Computed values

1. KVTeO6 (No. 163): DFT-HSE06 calculated bandgap energy 3.03 eV
2. MgMo3S4(010) slab (No. 2): DFT-r2SCAN valence band maximum below the vacuum level 4.89 eV